Simulation summary

crystal	space group	case	method	remark	result
GaTeY2	Cmcm	-	Boltzmann equation in r2SCAN	without scattering by electrons; metallic, and in good metals electrons carry most of the heat; the lattice part leaves out scattering by electrons, so may be too high	ratio of maximum to minimum directional lattice thermal conductivity at 300 K from the Boltzmann transport equation with the r2SCAN functional 2.96; κ_lat along the lowest-conductivity axis (T = 300 K, BTE, r²SCAN) 3.61 W/m-K; directionally averaged lattice contribution to the thermal conductivity at 300 K (DFT, r2SCAN) 8.27 W/m-K
PtSe	P4_2/mmc	(110) facet	r²SCAN	-	E_surf 0.85 J/m^2
CuLaSi3Sr	Fmmm	-	r²SCAN	-	net spin moment 0.00 μB per atom
Cs2IrOCl5	Cmcm	-	r²SCAN	-	net spin moment 0.00 μB per atom